First-principles data

compound; method; result
Pnma Rb2ZnCl4(001) on I-42d CuGaSe2(110); r2SCAN+rVV10 with HSE06 band edges; "valence band offset ΔE_v (positive if lower in CuGaSe2) -3.36 eV; conduction band offset ΔE_c (positive if lower in CuGaSe2) 1.24 eV"
Bi2Sn2O7(110) covered by ZrSe3(001); r2SCAN+rVV10 with HSE06 band edges; "valence band offset ΔE_v (positive if lower in Bi2Sn2O7) 0.917 eV; conduction band offset ΔE_c (positive if lower in Bi2Sn2O7) -1.65 eV"